DFT results

We ran DFT (r2SCAN) on trigonal AgBeAlO3 (P3m1, no. 156) and found that its ρ is 5.55 g/cm³, its energy relative to the most stable decomposition products is 17 meV per atom and its cohesive energy is 5.56 eV/atom.

When tetragonal LiSrYH4F2 (I4mm, no. 107) is calculated with DFT (r2SCAN), the ρ is 3.13 g/cm³, the energy relative to the most stable decomposition products is 214 meV per atom and the cohesive energy is 3.69 eV/atom.

When orthorhombic Al2SiCN2 (Cmc21, no. 36) is calculated with DFT (r2SCAN), the ρ is 3.24 g/cm³, the energy relative to the most stable decomposition products is 82 meV per atom and the cohesive energy is 5.95 eV/atom.

When CaSO4 (P21/c) is calculated with r2SCAN+rVV10, the ρ is 2.86 g/cm³, the energy relative to the most stable decomposition products is 32 meV per atom and the cohesive energy is 5.19 eV/atom. In experiments on CaSO4 (Cmcm), the cohesive energy is 2887.8 kJ/mol, or 4.9883 eV per atom (298.15 K, enthalpy of atomisation at 298 K). In experiments on CaSO4 (orthorhombic, Cmcm), the density is 2.96 g/cm³ (298 K).

We ran DFT (r2SCAN) on MnNiAl2 (P4/mmm) and found that its ρ is 5.44 g/cm³, its energy relative to the most stable decomposition products is 7 meV per atom, its cohesive energy is 4.26 eV/atom and its density of states at the Fermi level is 0.42 per eV per atom.

We ran DFT (r2SCAN) on rhombohedral Ba7Bi6InO21 (R-3, no. 148) and found that its ρ is 7.78 g/cm³, its energy relative to the most stable decomposition products is 17 meV per atom, its cohesive energy is 4.59 eV/atom and its density of states at the Fermi level is 0.11 per eV per atom.

We ran r2SCAN+rVV10 on orthorhombic KLiBa2Ag2Te6 (Pmmn, no. 59) and found that its ρ is 5.88 g/cm³, its energy relative to the most stable decomposition products is -16 meV per atom, its cohesive energy is 3.46 eV/atom and its density of states at the Fermi level is 0.09 per eV per atom.

We ran DFT (r2SCAN) on cubic LiPd3H4 (Pm-3m, no. 221) and found that its ρ is 8.33 g/cm³, its energy relative to the most stable decomposition products is 28 meV per atom, its cohesive energy is 3.12 eV/atom and its density of states at the Fermi level is 0.27 per eV per atom.

When monoclinic Ga19P7Se13 (Cm, no. 8) is calculated with r2SCAN+rVV10, the ρ is 4.78 g/cm³ and the cohesive energy is 3.61 eV/atom.

When delafossite YCuO2 (R-3m, no. 166) is calculated with DFT (r2SCAN), the ρ is 5.00 g/cm³, the energy relative to the most stable decomposition products is 21 meV per atom and the cohesive energy is 6.02 eV/atom.

When CaN4 (Pnma) is calculated with DFT-PBEsol, the ρ is 2.63 g/cm³, the energy relative to the most stable decomposition products is 81 meV per atom and the density of states at the Fermi level is 0.56 per eV per atom.

We ran vdW-DF-cx on rhombohedral MgSn2As2 (R-3m, no. 166) and found that its ρ is 5.74 g/cm³, its energy relative to the most stable decomposition products is 18 meV per atom and its density of states at the Fermi level is 0.24 per eV per atom.

When orthorhombic LiGaSb4 (F222, no. 22) is calculated with r2SCAN+rVV10, the ρ is 5.45 g/cm³ and the cohesive energy is 2.80 eV/atom.

We ran DFT (r2SCAN) on hexagonal BiIn2GaO5 (P-6m2, no. 187) and found that its ρ is 7.85 g/cm³, its energy relative to the most stable decomposition products is 36 meV per atom, its cohesive energy is 4.38 eV/atom and its density of states at the Fermi level is 0.06 per eV per atom.

When rhombohedral Co3RhO6 (R3, no. 146) is calculated with DFT (r2SCAN), the ρ is 6.97 g/cm³, the energy relative to the most stable decomposition products is 45 meV per atom and the cohesive energy is 4.86 eV/atom.

We ran SCAN on pyrochlore Bi2Rh2O7 and found that its ρ is 9.03 g/cm³ and its density of states at the Fermi level is 0.45 per eV per atom.

We ran DFT (r2SCAN) on tetragonal Pd2CuZn2Al (P4/mmm, no. 123) and found that its ρ is 8.87 g/cm³, its energy relative to the most stable decomposition products is 7 meV per atom, its cohesive energy is 3.64 eV/atom and its density of states at the Fermi level is 0.29 per eV per atom.

We ran r2SCAN+rVV10 on (NO)(BF3)(B2F7) (P1) and found that its ρ is 2.33 g/cm³, its energy relative to the most stable decomposition products is 4 meV per atom and its cohesive energy is 4.93 eV/atom.

When zinc-blende CdTe (F-43m) is calculated with r2SCAN+rVV10, the ρ is 5.72 g/cm³, the energy relative to the most stable decomposition products is -292 meV per atom and the cohesive energy is 2.42 eV/atom. Measurements on it find a density of 5.87 g/cm³ (zincblende) and a cohesive energy of 2.08 eV per atom (β, 298 K).

When As2Te2Se (P21/c) is calculated with r2SCAN+rVV10, the ρ is 5.46 g/cm³, the energy relative to the most stable decomposition products is 43 meV per atom and the cohesive energy is 2.77 eV/atom.

We ran DFT (r2SCAN) on Ba3GaN3HF (P-1) and found that its ρ is 5.46 g/cm³, its energy relative to the most stable decomposition products is 27 meV per atom and its cohesive energy is 4.21 eV/atom.

When Ni5PdS4 (C2) is calculated with DFT (r2SCAN), the ρ is 6.34 g/cm³, the energy relative to the most stable decomposition products is 39 meV per atom, the cohesive energy is 4.28 eV/atom and the density of states at the Fermi level is 0.39 per eV per atom.

When monoclinic KTl2LaS3 (P21/m, no. 11) is calculated with r2SCAN+rVV10, the ρ is 5.24 g/cm³, the energy relative to the most stable decomposition products is 24 meV per atom and the cohesive energy is 4.13 eV/atom.

We ran r2SCAN+rVV10 on monoclinic Nb3TeIBr3Cl3 (Cm, no. 8) and found that its ρ is 4.91 g/cm³, its energy relative to the most stable decomposition products is 41 meV per atom and its cohesive energy is 4.15 eV/atom.